With hybrid DFT (HSE06), we obtain for the point defect Al$_{Ge}$ in MgPt$_7$Ge$_2$Bi$_2$ in Fmmm (substitution level 1/4) an energy of substitution of -0.17 eV.